Calculations on Ga1 Pb1 V4 in P4/mmm with DFT-HSE06 yield a heat of formation of -0.04 eV/atom. Calculations on B2 K1 O6 Ta1 in R-3 with DFT-PBEsol yield a VRH shear modulus G of 33.84 GPa, an isotropic Young's modulus in the Voigt–Reuss–Hill (VRH) scheme of 83.63 GPa, a C11 of 199.7 GPa, a C12 of 17.45 GPa and a C13 of 30.68 GPa. With DFT-HSE06, we obtain for Ba2 La4 O7 S1 in R3m (+4.5% biaxial (0001) strain at constant perpendicular cell length) a lowest optical-branch frequency at the BZ center (negative for an imaginary mode) of 28.14 cm⁻¹. Calculations on Pt2 S3 Te1 in P3m1 with rVV10 yield a lowest optical-branch frequency at the BZ center (negative for an imaginary mode) of 34.71 cm⁻¹. With DD-r²SCANH, we obtain for NaAuC2 in P4/mmm a calculated bandgap energy of 2.68 eV. With WC, we obtain for Mn1 Nb5 in P4/mmm a DOS near EF (about ±0.4 eV) of 1.024 states/eV per atom. Calculations on SnHfO3 in P21/m with DFT-r2SCAN yield a heat of formation of -2.77 eV/atom. With SevenNet-0 (machine-learned potential), we obtain for Ba1 Mg3 S4 in P63/mmc an average volume per atom of 21.3 Å³/atom. Calculations on Pd1 Rh2 V1 in P4/mmm with DFT-r2SCAN (remark: doubtful: the average over energy may be far from the value at the Fermi level itself, and can even change the other way) yield a DOS near EF (about ±0.2 eV) of 0.902 states/eV per atom. Calculations on CuAu-I-type MnPd with HSEsol yield a DOS near EF (about ±0.4 eV) of 0.236 states/eV per atom and a largest local magnetic moment (spin contribution) of 4.458 Bohr magnetons. Experimentally, MnPd (CuAuI type, P4/mmm) has an ordered moment of 4.4 μB (for Mn, 298 K, neutron diffraction). Calculations on Ni1 Ru1 Y2 Zn1 in Imm2 with TM (remark: doubtful: it includes the strain energy of another functional's geometry) yield a heat of formation of -0.35 eV/atom. With HSE06+BSE, we obtain for Bi2 F8 K1 Rb1 in C2/m a binding energy of the lowest zero-momentum exciton of 1.523 eV, a lowest optically allowed excitonic transition energy of 4.631 eV and a n(589 nm) with excitonic effects of 1.784.